Relaxed structures from a DFT study of a Ge vacancy near the interface of GeO2 on Ge(001)

They can include metastable forms and reference structures, such as a clean host or a free molecule. Learned potentials proposed many of the starting structures, and made any amorphous part.

A periodic cell (Ge123H6O63, charge -4), relaxed in r2SCAN:
192
Lattice="11.3532 0 0 0 11.3532 0 0.4811 -0.3806 28.5721" pbc="T T T"
O 5.064 4.806 0.165
H 4.434 9.331 0.16
O 5.785 0.561 0.552
O 3.204 2.83 0.847
O 8.638 8.213 0.813
H 11.183 5.379 1
Ge 7.206 1.343 1.325
Ge 2.075 7.435 1.275
Ge 9.83 9.441 1.372
Ge 2.031 1.645 1.501
Ge 4.308 4.031 1.58
Ge 10.231 4.324 1.562
Ge 3.91 9.161 1.575
Ge 7.514 7.116 1.726
Ge 0.263 8.372 2.713
Ge 8.641 11.179 2.667
Ge 0.236 2.736 2.809
Ge 2.968 5.644 2.795
Ge 3.123 11.184 2.76
Ge 5.947 2.773 2.877
Ge 5.8 8.36 2.918
Ge 8.805 5.577 3.062
Ge 10.109 1.248 4.128
Ge 4.529 1.258 4.232
Ge 1.577 9.879 4.194
Ge 7.256 9.854 4.232
Ge 1.613 4.186 4.253
Ge 4.448 6.892 4.316
Ge 10.273 7.033 4.32
Ge 7.31 4.153 4.356
Ge 3.073 2.723 5.609
Ge 8.765 2.682 5.647
Ge 3.016 8.413 5.62
Ge 8.736 8.448 5.63
Ge 0.167 11.255 5.638
Ge 0.26 5.574 5.743
Ge 5.909 11.246 5.714
Ge 5.875 5.539 5.761
Ge 1.619 1.325 7.037
Ge 7.345 1.302 7.111
Ge 4.454 4.103 7.131
Ge 10.162 4.128 7.085
Ge 1.67 6.999 7.134
Ge 7.328 7.014 7.074
Ge 4.454 9.804 7.069
Ge 10.136 9.836 7.103
Ge 8.737 -0.109 8.548
Ge 0.248 2.741 8.506
Ge 5.908 2.703 8.526
Ge 8.742 5.578 8.471
Ge 0.208 8.408 8.52
Ge 5.881 8.396 8.504
Ge 3.029 11.236 8.458
Ge 3.068 5.566 8.557
Ge 4.436 1.289 9.899
Ge 10.188 1.315 9.932
Ge 7.319 4.186 9.895
Ge 10.156 6.96 9.942
Ge 1.662 9.809 9.918
Ge 7.288 9.821 9.944
Ge 1.636 4.142 9.979
Ge 4.497 6.985 9.973
Ge 0.259 -0.122 11.334
Ge 5.813 -0.133 11.338
Ge 8.765 2.8 11.294
Ge 8.702 8.371 11.35
Ge 3.13 2.758 11.383
Ge 5.841 5.479 11.379
Ge 0.29 5.629 11.404
Ge 3.009 8.367 11.383
Ge 7.243 1.405 12.592
Ge 10.194 9.784 12.712
Ge 1.677 1.298 12.755
Ge 10.191 4.173 12.771
Ge 7.223 6.972 12.755
Ge 4.434 9.784 12.816
Ge 4.275 4.33 12.944
Ge 1.88 6.796 12.972
Ge 8.671 -0.034 13.903
Ge 5.845 2.762 14.129
Ge 0.352 2.79 14.171
Ge 8.716 5.614 14.154
Ge 0.327 8.348 14.15
Ge 3.036 -0.121 14.279
Ge 5.718 8.258 14.263
Ge 1.874 4.481 15.246
Ge 10.132 1.281 15.331
Ge 3.856 6.686 15.297
Ge 7.309 9.841 15.268
Ge 7.261 4.199 15.554
Ge 10.223 6.956 15.583
Ge 4.531 1.294 15.654
Ge 1.597 9.779 15.761
Ge 9.182 8.956 16.526
Ge 8.974 2.9 16.739
Ge 10.903 10.78 16.698
Ge 3.266 3.113 16.841
Ge 11.445 5.2 16.828
Ge 5.508 5.481 16.782
Ge 6.022 11.111 16.87
Ge 2.977 8.238 17.196
O 10.169 4.049 17.33
O 4.552 4.165 17.544
H 6.882 0.56 17.846
O 6.274 6.45 18.116
O 8.397 8.845 18.148
H 0.593 5.628 18.199
O 10.77 0.166 18.348
O 8.465 2.147 18.294
O 2.45 2.514 18.344
Ge 4.657 9.671 18.29
O 2.104 7.432 18.633
O 3.904 11.042 19.184
O 10.65 7.494 19.371
O 6.717 3.897 19.527
Ge 9.16 8.402 19.64
O 5.485 8.769 19.62
Ge 6.31 7.232 19.671
O 1.071 9.752 19.739
Ge 8.212 2.994 19.774
Ge 0.939 8.009 19.785
Ge 11.024 10.79 19.892
Ge 2.573 2.963 20.007
O 9.579 3.989 20.195
O 3.788 4.186 20.298
O 7.915 7.455 20.402
O 1.104 3.745 20.535
O 9.665 9.849 20.516
Ge 5.467 4.42 20.65
Ge 3.923 0.195 20.827
O 5.622 6.141 20.896
O 11.449 0.733 20.96
O 2.856 1.558 21.017
O 7.981 1.885 21.117
O 5.545 0.64 21.335
Ge 10.911 3.873 21.305
O 1.213 7.585 21.473
O 3.436 10.227 21.865
Ge 6.503 1.903 22.053
O 5.824 3.516 22.122
O 10.816 5.41 22.093
Ge 11.209 1.086 22.644
O 10.632 2.73 22.6
O 5.657 8.44 22.562
Ge 0.385 6.715 22.741
Ge 4.356 9.494 23.139
O 10.052 -0.041 23.256
O 3.374 2.829 23.601
O 7.67 6.423 23.636
O 10.426 7.552 23.609
O 1.269 0.969 23.676
O 6.887 1.533 23.707
Ge 6.076 7.167 23.716
O 1.673 6.194 23.81
O 4.641 6.118 23.861
H 3.868 3.575 23.963
O 3.175 8.587 24.057
O 4.942 10.796 24.159
Ge 3.146 6.888 24.48
Ge 6.477 0.105 24.615
Ge 2.069 2.232 24.587
Ge 9.197 6.699 24.555
O 7.849 10.37 24.559
Ge 9.433 -0.247 24.884
O 0.933 3.524 24.854
O 9.938 5.18 25.022
O 5.976 8.159 25.171
H 9.367 1.04 25.677
O 10.322 9.837 25.658
Ge 11.151 4.287 25.93
O 2.782 1.56 26.037
O 8.693 7.589 25.989
O 3.055 6.589 26.192
O 6.362 0.672 26.268
O 1.61 10.318 26.397
Ge 7.058 7.977 26.517
O 0.493 7.766 26.637
O 10.326 2.974 26.764
Ge 11.51 9.454 26.852
Ge 2.633 0.182 27.093
O 0.717 5.141 27.14
O 6.396 6.6 27.346
Ge 1.683 6.632 27.35
O 6.909 9.461 27.431
O 4.163 10.738 27.42
Ge 5.906 10.92 27.541
O 8.161 4.381 27.694
Ge 9.375 3.214 28.241
O 8.585 1.652 28.517
Ge 6.988 5.42 28.516
O 10.938 9.83 28.46
O 1.815 0.661 28.554

A periodic cell (Ge123H6O63, charge -2), relaxed in r2SCAN:
192
Lattice="11.3532 0 0 0 11.3532 0 0.4811 -0.3806 28.5721" pbc="T T T"
O 5.01 4.82 0.114
H 4.357 9.287 0.07
O 5.786 0.574 0.574
O 3.166 2.819 0.822
O 8.572 8.223 0.787
H 11.142 5.415 1.008
Ge 7.211 1.365 1.32
Ge 2.033 7.433 1.298
Ge 9.759 9.463 1.326
Ge 1.977 1.644 1.461
Ge 4.28 4.022 1.526
Ge 10.186 4.353 1.549
Ge 3.868 9.168 1.498
Ge 7.453 7.112 1.684
Ge 0.193 8.387 2.67
Ge 3.056 11.17 2.726
Ge 8.6 11.183 2.66
Ge 0.184 2.743 2.775
Ge 5.916 2.781 2.844
Ge 2.943 5.626 2.763
Ge 5.729 8.352 2.878
Ge 8.747 5.59 3.045
Ge 10.071 1.253 4.104
Ge 4.492 1.248 4.177
Ge 1.552 4.193 4.217
Ge 1.523 9.866 4.168
Ge 7.186 9.854 4.189
Ge 7.261 4.16 4.333
Ge 4.394 6.899 4.3
Ge 10.221 7.04 4.29
Ge 3.019 2.709 5.556
Ge 8.711 2.681 5.621
Ge 2.954 8.406 5.611
Ge 8.669 8.446 5.592
Ge 0.112 11.247 5.611
Ge 5.82 5.537 5.738
Ge 0.205 5.579 5.715
Ge 5.849 11.243 5.682
Ge 1.568 1.319 6.998
Ge 7.271 7.019 7.049
Ge 4.399 9.811 7.045
Ge 7.284 1.299 7.077
Ge 4.392 4.093 7.081
Ge 10.1 4.128 7.057
Ge 1.604 6.995 7.12
Ge 10.065 9.834 7.059
Ge 2.957 11.227 8.434
Ge 0.193 2.738 8.472
Ge 5.843 2.703 8.485
Ge 3.016 5.539 8.523
Ge 8.696 5.59 8.453
Ge 5.812 8.389 8.484
Ge 11.484 8.413 8.49
Ge 8.676 11.239 8.516
Ge 7.261 4.175 9.85
Ge 4.389 1.28 9.86
Ge 10.12 1.316 9.892
Ge 10.149 6.92 9.935
Ge 4.362 7.033 9.948
Ge 1.631 9.761 9.898
Ge 7.232 9.817 9.911
Ge 1.516 4.192 9.952
Ge 2.992 2.728 11.289
Ge 8.723 2.813 11.272
Ge 5.823 5.574 11.279
Ge 8.691 8.375 11.298
Ge 0.206 11.201 11.268
Ge 5.734 11.192 11.319
Ge 0.468 5.864 11.509
Ge 2.66 8.099 11.499
Ge 7.193 1.385 12.535
Ge 10.208 4.255 12.625
Ge 1.621 1.247 12.716
Ge 4.331 4.239 12.713
Ge 7.233 6.968 12.721
Ge 4.259 9.712 12.664
Ge 10.237 9.706 12.693
Ge 8.652 -0.061 13.882
Ge 11.559 2.722 14.041
Ge 2.733 5.803 13.99
Ge 0.506 8.147 14.019
Ge 5.821 2.759 14.136
Ge 8.723 5.588 14.105
Ge 5.737 8.367 14.109
Ge 2.999 -0.166 14.232
Ge 10.081 1.257 15.335
Ge 7.299 9.839 15.269
Ge 1.616 4.167 15.447
Ge 7.272 4.184 15.522
Ge 10.236 6.961 15.488
Ge 4.498 1.258 15.599
Ge 4.219 7.001 15.573
Ge 1.556 9.726 15.68
Ge 9.186 8.931 16.504
Ge 10.904 10.756 16.675
Ge 8.94 2.875 16.764
Ge 6.03 -0.213 16.854
Ge 3.322 3.053 16.884
Ge 11.324 5.253 16.88
Ge 5.622 5.455 16.851
Ge 2.969 8.405 17.268
O 10.08 4.076 17.353
O 4.529 4.21 17.518
H 6.919 0.624 17.773
O 8.441 8.767 18.134
H 0.569 5.626 18.221
O 6.333 6.439 18.172
O 10.834 0.142 18.32
O 8.467 2.142 18.328
O 2.501 2.505 18.376
Ge 4.719 9.729 18.356
O 2.137 7.437 18.607
O 3.981 -0.253 19.23
O 10.708 7.481 19.377
O 6.76 3.917 19.557
Ge 9.215 8.386 19.641
O 5.545 8.78 19.637
Ge 6.364 7.238 19.725
O 1.126 9.741 19.735
Ge 8.261 3.019 19.808
Ge 0.992 7.999 19.808
Ge 11.08 10.787 19.88
Ge 2.62 2.977 20.044
O 9.64 4.012 20.193
O 3.857 4.183 20.294
O 7.972 7.462 20.433
O 1.147 3.779 20.509
O 9.709 9.852 20.482
Ge 5.522 4.43 20.703
Ge 3.982 0.235 20.885
O 11.487 0.737 20.94
O 5.657 6.155 20.936
O 2.882 1.574 21.053
O 8.046 1.92 21.154
Ge 10.966 3.893 21.317
O 5.605 0.696 21.355
O 1.28 7.565 21.486
O 3.509 10.238 21.881
Ge 6.577 1.93 22.103
O 10.889 5.414 22.131
O 5.887 3.542 22.174
Ge 11.241 1.083 22.63
O 10.687 2.735 22.591
O 5.705 8.432 22.582
Ge 0.441 6.729 22.782
O 10.069 -0.03 23.235
Ge 4.429 9.512 23.165
O 3.403 2.835 23.609
O 10.466 7.569 23.618
O 1.295 0.968 23.669
O 6.984 1.544 23.742
O 7.72 6.434 23.701
Ge 6.129 7.189 23.77
O 1.715 6.253 23.892
H 3.904 3.559 24.002
O 4.684 6.154 23.952
O 3.233 8.635 24.091
O 5.027 10.832 24.148
Ge 3.197 6.948 24.547
Ge 6.563 0.112 24.642
Ge 2.095 2.226 24.587
Ge 9.255 6.735 24.606
O 7.926 10.366 24.608
Ge 9.529 -0.276 24.886
O 0.978 3.532 24.875
O 10.045 5.251 25.105
O 6.041 8.233 25.187
O 10.472 9.787 25.564
H 9.51 0.986 25.724
O 2.795 1.516 26.021
Ge 11.241 4.312 25.982
O 8.748 7.636 26.032
O 6.424 0.682 26.29
O 3.104 6.718 26.277
Ge 7.104 8.01 26.545
O 1.694 10.196 26.468
O 10.379 3.014 26.795
O 0.469 7.725 26.869
Ge 11.527 9.441 26.888
Ge 2.657 0.149 27.087
O 0.88 5.108 27.19
O 6.406 6.604 27.297
Ge 1.751 6.637 27.429
O 4.203 10.757 27.433
O 6.931 9.467 27.496
Ge 5.941 10.937 27.555
O 8.125 4.357 27.661
Ge 9.36 3.228 28.228
O 10.812 9.901 28.418
O 1.788 0.644 28.517
O 8.599 1.653 28.51
Ge 6.955 5.408 28.468

A periodic cell (Ge123H6O63, charge -1, net moment 1 μB), relaxed in r2SCAN:
192
Lattice="11.3532 0 0 0 11.3532 0 0.4811 -0.3806 28.5721" pbc="T T T"
O 4.961 4.834 0.126
H 4.307 9.307 0.089
O 5.772 0.553 0.572
O 3.12 2.822 0.839
O 8.533 8.225 0.794
H 11.096 5.433 1.028
Ge 7.176 1.364 1.335
Ge 1.998 7.439 1.313
Ge 9.719 9.471 1.319
Ge 1.943 1.64 1.484
Ge 4.236 4.028 1.537
Ge 3.825 9.179 1.518
Ge 10.14 4.366 1.559
Ge 7.406 7.117 1.681
Ge 0.147 8.397 2.676
Ge 8.561 11.184 2.673
Ge 0.134 2.747 2.776
Ge 2.899 5.63 2.78
Ge 3.014 11.176 2.759
Ge 5.868 2.781 2.853
Ge 5.687 8.356 2.887
Ge 8.693 5.598 3.052
Ge 10.023 1.263 4.116
Ge 4.445 1.257 4.201
Ge 1.495 4.195 4.224
Ge 1.471 9.874 4.185
Ge 7.139 9.859 4.201
Ge 7.208 4.168 4.342
Ge 4.347 6.912 4.311
Ge 10.163 7.051 4.298
Ge 2.96 2.717 5.569
Ge 8.658 2.693 5.631
Ge 2.901 8.414 5.624
Ge 8.61 8.452 5.61
Ge 11.413 11.258 5.626
Ge 5.763 5.546 5.747
Ge 0.146 5.587 5.719
Ge 5.798 11.245 5.698
Ge 1.513 1.329 7.021
Ge 7.228 1.312 7.083
Ge 4.322 4.114 7.086
Ge 10.042 4.146 7.072
Ge 1.547 6.999 7.125
Ge 7.205 7.024 7.073
Ge 4.339 9.817 7.066
Ge 10.014 9.838 7.068
Ge 8.618 -0.106 8.507
Ge 5.769 2.723 8.467
Ge 0.142 2.767 8.488
Ge 2.944 5.551 8.544
Ge 8.631 5.602 8.475
Ge 5.729 8.385 8.515
Ge 11.426 8.408 8.49
Ge 2.9 11.234 8.46
Ge 7.159 4.193 9.846
Ge 4.317 1.328 9.863
Ge 10.056 1.337 9.874
Ge 1.555 9.755 9.913
Ge 7.166 9.828 9.898
Ge 1.453 4.226 9.998
Ge 10.093 6.934 9.955
Ge 4.274 7.018 10.006
Ge 11.478 -0.138 11.231
Ge 8.621 2.808 11.221
Ge 5.692 -0.112 11.27
Ge 2.921 2.748 11.327
Ge 5.751 5.57 11.33
Ge 8.625 8.401 11.278
Ge 0.331 5.851 11.566
Ge 2.624 8.19 11.56
Ge 7.166 1.366 12.529
Ge 10.051 4.247 12.581
Ge 4.231 9.801 12.62
Ge 1.555 1.22 12.692
Ge 7.204 6.97 12.709
Ge 10.137 9.767 12.677
Ge 4.371 4.125 12.801
Ge 0.429 8.236 13.843
Ge 8.605 -0.045 13.862
Ge 11.382 2.659 13.901
Ge 5.746 8.469 13.995
Ge 5.838 2.673 14.129
Ge 8.655 5.589 14.129
Ge 2.951 -0.163 14.223
Ge 3.25 5.244 14.755
Ge 7.293 9.845 15.259
Ge 9.988 1.283 15.351
Ge 10.253 6.987 15.399
Ge 1.308 3.937 15.474
Ge 7.195 4.162 15.534
Ge 4.498 1.19 15.585
Ge 4.288 7.303 15.603
Ge 1.466 9.737 15.618
O 4.054 4.499 16.52
Ge 9.188 8.932 16.469
Ge 3.107 2.869 16.746
Ge 10.863 10.803 16.678
Ge 8.848 2.903 16.792
Ge 5.625 5.635 16.754
Ge 11.207 5.269 16.879
Ge 6.017 11.097 16.863
O 9.806 4.28 17.341
Ge 2.854 8.496 17.291
H 6.884 0.607 17.78
O 8.399 8.671 18.071
H 0.551 5.563 18.19
O 10.854 0.21 18.32
O 8.418 2.161 18.359
O 2.513 2.589 18.39
O 6.064 6.223 18.373
Ge 4.663 9.75 18.371
O 2.098 7.373 18.546
O 4.023 -0.194 19.249
O 10.655 7.416 19.349
O 1.101 9.663 19.541
Ge 9.188 8.371 19.593
O 5.471 8.763 19.633
O 4.434 3.938 19.756
O 7.357 4.275 19.811
Ge 6.295 7.24 19.798
Ge 0.945 7.936 19.754
Ge 11.126 10.768 19.84
Ge 8.598 3.03 19.859
Ge 2.944 3.041 20.013
O 10.238 3.604 19.987
O 7.929 7.495 20.417
O 9.719 9.85 20.392
O 1.651 4.004 20.692
Ge 5.838 4.45 20.675
Ge 4.15 0.27 20.912
O 0.36 0.588 20.967
O 3.141 1.682 21.085
O 5.667 6.151 21.054
O 8.258 1.974 21.219
O 5.821 0.639 21.302
Ge 11.361 3.849 21.295
O 1.236 7.607 21.451
O 3.595 10.29 21.881
O 10.963 5.372 22.013
Ge 6.738 1.903 22.088
O 5.941 3.467 22.115
Ge 11.441 1.011 22.64
O 11.054 2.706 22.563
O 5.716 8.419 22.57
Ge 0.433 6.714 22.743
O 10.169 -0.002 23.22
Ge 4.471 9.522 23.177
O 10.425 7.513 23.552
O 1.456 0.893 23.726
O 7.069 1.545 23.748
O 3.468 2.87 23.71
O 7.707 6.386 23.697
Ge 6.128 7.168 23.759
O 1.716 6.272 23.854
O 4.671 6.157 23.965
H 3.936 3.604 24.127
O 3.249 8.655 24.078
O 5.091 10.849 24.134
Ge 3.186 6.967 24.54
Ge 6.632 0.11 24.641
Ge 9.247 6.692 24.593
O 7.995 10.369 24.567
Ge 2.159 2.211 24.652
Ge 9.597 -0.279 24.861
O 0.996 3.479 24.931
O 10.081 5.223 25.068
O 6.07 8.239 25.16
O 10.513 9.76 25.53
H 9.581 0.975 25.711
Ge 11.244 4.287 26
O 8.754 7.6 26.019
O 2.826 1.516 26.106
O 6.484 0.659 26.293
O 3.072 6.734 26.268
Ge 7.11 7.99 26.532
O 1.704 10.168 26.494
O 10.35 3.012 26.814
O 11.792 7.712 26.9
Ge 11.521 9.431 26.896
Ge 2.675 0.112 27.118
O 0.872 5.098 27.207
O 6.385 6.589 27.267
Ge 1.735 6.633 27.437
O 4.232 10.718 27.395
O 6.944 9.44 27.495
Ge 5.964 10.915 27.546
O 8.079 4.347 27.666
Ge 9.323 3.232 28.239
O 10.763 9.902 28.404
O 8.575 1.655 28.537
Ge 6.912 5.408 28.463
O 1.798 0.568 28.556

A periodic cell (Ge123H6O63, charge -1, net moment 1 μB), relaxed in r2SCAN:
192
Lattice="11.3532 0 0 0 11.3532 0 0.4811 -0.3806 28.5721" pbc="T T T"
O 5.004 4.83 0.125
H 4.348 9.289 0.081
O 5.782 0.581 0.58
O 3.162 2.823 0.833
O 8.568 8.225 0.8
H 11.14 5.42 1.022
Ge 7.206 1.366 1.328
Ge 2.026 7.433 1.307
Ge 9.755 9.467 1.331
Ge 1.971 1.646 1.46
Ge 4.278 4.026 1.533
Ge 3.861 9.167 1.508
Ge 10.181 4.356 1.555
Ge 7.448 7.111 1.686
Ge 0.187 8.392 2.68
Ge 3.049 11.173 2.732
Ge 8.596 11.183 2.67
Ge 0.181 2.744 2.78
Ge 2.941 5.627 2.773
Ge 5.912 2.784 2.853
Ge 5.727 8.35 2.885
Ge 8.741 5.593 3.051
Ge 10.069 1.253 4.111
Ge 4.485 1.252 4.185
Ge 1.549 4.191 4.223
Ge 1.52 9.869 4.175
Ge 7.183 9.854 4.198
Ge 7.258 4.163 4.341
Ge 4.394 6.899 4.308
Ge 10.211 7.043 4.299
Ge 3.015 2.713 5.571
Ge 8.711 2.685 5.626
Ge 2.951 8.406 5.615
Ge 8.661 8.447 5.61
Ge 0.11 11.246 5.621
Ge 0.203 5.584 5.717
Ge 5.844 11.244 5.686
Ge 5.818 5.539 5.751
Ge 1.564 1.318 7.011
Ge 4.395 9.806 7.047
Ge 7.283 1.301 7.074
Ge 4.387 4.101 7.097
Ge 10.103 4.136 7.058
Ge 1.603 6.995 7.124
Ge 7.263 7.019 7.075
Ge 10.068 9.829 7.072
Ge 2.961 11.218 8.443
Ge 8.673 -0.114 8.512
Ge 0.189 2.747 8.476
Ge 5.844 2.705 8.483
Ge 3 5.545 8.543
Ge 8.709 5.594 8.468
Ge 5.789 8.392 8.509
Ge 11.491 8.403 8.509
Ge 7.263 4.179 9.842
Ge 4.394 1.274 9.851
Ge 10.115 1.324 9.88
Ge 1.614 9.768 9.919
Ge 7.234 9.815 9.906
Ge 1.52 4.187 9.976
Ge 10.159 6.926 9.97
Ge 4.34 7.019 9.993
Ge 0.194 -0.125 11.262
Ge 5.755 -0.147 11.307
Ge 3.005 2.708 11.284
Ge 8.707 2.799 11.261
Ge 5.839 5.567 11.283
Ge 8.682 8.384 11.304
Ge 0.419 5.787 11.575
Ge 2.716 8.208 11.579
Ge 7.197 1.384 12.542
Ge 10.167 4.207 12.645
Ge 1.628 1.243 12.713
Ge 4.393 4.175 12.689
Ge 7.233 6.974 12.721
Ge 4.315 9.771 12.707
Ge 10.188 9.773 12.67
Ge 8.638 -0.044 13.901
Ge 2.816 5.7 13.919
Ge 0.472 8.273 13.931
Ge 11.555 2.696 14.036
Ge 8.718 5.592 14.098
Ge 5.753 8.37 14.123
Ge 3.016 -0.138 14.248
Ge 5.849 2.749 14.151
Ge 10.083 1.262 15.348
Ge 7.309 9.836 15.286
Ge 1.63 4.147 15.401
Ge 10.283 6.969 15.404
Ge 7.288 4.191 15.527
Ge 4.2 6.992 15.532
Ge 4.525 1.258 15.613
Ge 1.579 9.738 15.668
Ge 9.221 8.92 16.472
Ge 10.917 10.758 16.668
Ge 8.965 2.9 16.772
Ge 11.362 5.274 16.823
Ge 5.614 5.454 16.833
Ge 6.042 -0.22 16.878
Ge 3.328 3.047 16.877
O 10.103 4.124 17.318
Ge 2.968 8.382 17.261
O 4.524 4.213 17.502
H 6.931 0.62 17.794
H 0.622 5.67 18.147
O 6.28 6.477 18.136
O 8.48 8.68 18.087
O 10.849 0.133 18.31
O 8.489 2.171 18.328
O 2.482 2.514 18.35
Ge 4.716 9.721 18.359
O 2.151 7.425 18.608
O 3.958 11.084 19.22
O 10.727 7.434 19.384
O 6.761 3.939 19.542
Ge 9.229 8.337 19.618
O 5.553 8.785 19.635
Ge 6.351 7.231 19.715
O 1.121 9.718 19.712
Ge 8.258 3.04 19.814
Ge 1.002 7.977 19.818
Ge 11.077 10.764 19.871
Ge 2.605 2.969 20.029
O 9.637 4.032 20.192
O 3.853 4.165 20.263
O 7.969 7.429 20.402
O 9.697 9.823 20.437
O 1.133 3.778 20.478
Ge 5.511 4.425 20.69
Ge 3.971 0.229 20.877
O 11.478 0.711 20.932
O 5.628 6.153 20.912
O 2.858 1.56 21.028
O 8.035 1.927 21.144
O 5.594 0.71 21.318
Ge 10.965 3.896 21.314
O 1.291 7.559 21.497
O 3.509 10.229 21.872
Ge 6.565 1.928 22.095
O 10.902 5.408 22.142
O 5.876 3.542 22.161
Ge 11.235 1.071 22.621
O 10.685 2.724 22.572
O 5.703 8.424 22.585
Ge 0.448 6.725 22.797
O 10.061 -0.041 23.226
Ge 4.428 9.508 23.162
O 3.388 2.828 23.597
O 10.472 7.567 23.625
O 1.286 0.959 23.663
O 6.976 1.539 23.73
O 7.722 6.442 23.712
Ge 6.131 7.195 23.787
O 1.721 6.251 23.909
H 3.896 3.547 23.991
O 4.688 6.159 23.973
O 3.232 8.638 24.093
O 5.026 10.837 24.132
Ge 6.56 0.111 24.64
Ge 2.084 2.218 24.581
Ge 9.258 6.739 24.617
Ge 3.2 6.954 24.561
O 7.925 10.368 24.616
Ge 9.53 -0.274 24.883
O 0.965 3.522 24.873
O 10.044 5.254 25.12
O 6.043 8.249 25.197
O 10.475 9.793 25.568
H 9.518 0.995 25.709
O 2.788 1.504 26.013
Ge 11.242 4.311 25.987
O 8.75 7.644 26.042
O 6.416 0.683 26.288
O 3.101 6.74 26.294
O 1.698 10.18 26.489
Ge 7.106 8.019 26.552
O 10.381 3.015 26.807
O 11.803 7.722 26.897
Ge 11.52 9.441 26.898
Ge 2.653 0.147 27.088
O 0.889 5.102 27.194
O 6.406 6.61 27.299
Ge 1.744 6.639 27.435
O 6.926 9.47 27.514
O 4.2 10.765 27.452
Ge 5.939 10.943 27.558
O 8.118 4.354 27.669
Ge 9.357 3.229 28.233
O 10.804 9.908 28.428
O 1.784 0.651 28.517
O 8.602 1.653 28.527
Ge 6.95 5.412 28.466
